Computed values

formula	case	theory	remark	result
SiO2 layer on the (110) surface of silicon	O atom (bonded to 2 Si at 1.60 to 1.68 Å with an angle of 124°; 3.2 Å from the defect's centre; 4.3 Å into the amorphous SiO2 from the interface) at a Si dangling bond (backed by two O and one Si) with added O (charge -1; 1.8 Å into the amorphous SiO2 from the interface) in a stack	PBEsol ΔSCF on HSE06 geometries	atoms' shifts narrowly missed their lab check; one small model of the interface	O 1s binding energy shift relative to the average inside the defect-free amorphous SiO2 -1.40 eV; O 1s core-level shift in the initial-state approximation, relative to the average for atoms inside the amorphous SiO2 in the absence of the defect -1.18 eV; final-state contribution to the O 1s core-level shift relative to the mean line inside defect-free amorphous SiO2 -0.22 eV
amorphous Al2O3 on amorphous In3GaZn2O8	O atom (bonded to 1 Al at 1.87 Å, 1 Zn at 1.93 Å and 1 In at 2.11 Å; 2.1 Å from the defect's centre; 0.6 Å into the amorphous In3GaZn2O8 from the interface) at an In vacancy with added H (charge +1; spin moment 1 μB; 1.6 Å into the amorphous In3GaZn2O8 from the interface) in a stack	r²SCAN ΔSCF on HSE06 geometries	atoms' shifts narrowly missed their lab check; one small model of the interface; the mean of any spin-split line; the passivant doesn't stay bonded at the defect	O 1s binding energy shift relative to the average inside the defect-free amorphous In3GaZn2O8 -0.61 eV
amorphous In-Ga-Zn oxide (In:Ga:Zn = 5:1:6)	random atom, defect-free	HSE06 ΔSCF on r²SCAN geometries	not checked against measurements; a learned potential made the glass	O 1s XPS binding energy shift from the oxygen average of the defect-free film, mean of the 10 sites coordinated to 3 In and 1 Zn -0.13 eV; mean O 1s binding energy of the 3 sites bound to 4 In minus that of all O atoms in the defect-free film 0.10 eV; O 1s BE shift vs. the defect-free film's O mean (average of the 5 sites with 1 In, 1 Ga, and 2 Zn nearest neighbors) 0.27 eV; O 1s XPS binding energy shift from the oxygen average of the defect-free film, mean of the 3 sites coordinated to 1 In and 2 Zn -0.45 eV; O 1s XPS binding energy shift from the oxygen average of the defect-free film, mean of the 7 sites coordinated to 1 In and 3 Zn 0.10 eV; mean O 1s binding energy of the 3 sites bound to 4 Zn minus that of all O atoms in the defect-free film -0.19 eV
amorphous ZrO2 on amorphous Al2O3	O atom (bonded to 4 Zr at 2.15 to 2.68 Å; 5.1 Å from the defect's centre; 5.1 Å into the amorphous ZrO2 from the other interface) at an O vacancy (charge 0; 5.6 Å into the amorphous ZrO2 from the interface) in a stack	HSE06 ΔSCF	atoms' shifts narrowly missed their lab check; one small model of the interface	O 1s binding energy shift relative to the average inside the defect-free amorphous ZrO2 -0.18 eV
bare Cu(111)	O atom (in C10H14CuO4; bonded to C and Cu; one of 2 alike) of the adsorbed product of the step Cu(acac)2 → Cu(acac)* + acac*, coverage 1.14 per nm²	r²SCAN ΔSCF on r²SCAN+rVV10 geometries	not checked against measurements; the product may have lower forms	O 1s BE shift from O with 2 bonded H neighbors in H2O vapor (WF of the adsorbate-free surface added) -4.09 eV; O 1s binding-energy shift excluding final-state relaxation, with the pre-adsorption surface work function added (reference: O bonded to 2 H in gas-phase H2O) 0.77 eV; final-state (FS) term of the O 1s CLS (ref. O bound to 2 H in H2O gas, adsorbate-free surface WF added) -4.86 eV
monoclinic hafnium dioxide	pair made of a S-on-O substitution and a Ca-on-Hf substitution (SO–CaHf), charge 0, on the O site with 3 Hf at 2.04 to 2.14 Å, atom: O with 1 S at 1.70 Å, 2 Hf at 2.11 to 2.44 Å and 1 Ca at 2.24 Å, 1.7 Å from the defect	r²SCAN ΔSCF	such values missed their lab check	O 1s binding energy shift with respect to the corresponding site in the pristine bulk 1.69 eV; O 1s binding energy minus its site-averaged value in the defect-free lattice 1.44 eV; initial-state contribution to the O 1s core-level shift relative to the same site in the perfect crystal 1.80 eV; final-state contribution to the O 1s core-level shift relative to the same site in the perfect crystal -0.11 eV
Ru(0001), with a quarter layer of O in hcp hollows (2×2)	O atom (in C13H17HfO; bonded to C and Hf) of reacted Hf(MeCp)2Me(OMe) (split into C13H17HfO (on O) and CH3 (on Ru)), coverage 0.57 per nm²	PBEsol ΔSCF on r²SCAN+rVV10 geometries	not checked against measurements; other products may be lower	core-level O 1s binding-energy shift (relative to O bonded to C and Hf in gaseous Hf(MeCp)2Me(OMe), after adding the adsorbate-free surface's work function) -0.29 eV
amorphous In-Ga-Zn oxide (In:Ga:Zn = 1:2:1)	O atom (neighbours Ga at 1.88 Å (which has 3 O), Zn at 1.89 Å (4 O), In at 2.12 Å (5 O); 3.48 Å from the defect) at an O vacancy holding one H (charge -1; as H on metal; the missing O was bonded to 1 In and 2 Ga; nearest metals Ga at 1.7 Å, Ga at 2.1 Å, Ga at 2.5 Å, In at 3.2 Å and In at 3.4 Å)	LAK ΔSCF on r²SCAN geometries	not checked against measurements; a learned potential made the glass; metals trap two of the electrons, and in HSE06 such forms are almost never as stable as charge +1; includes a lasting rearrangement of the glass; without the cell's charged background, about 0.2 eV higher per unit of positive charge	O 1s BE shift vs. mean O BE of the defect-free film -0.96 eV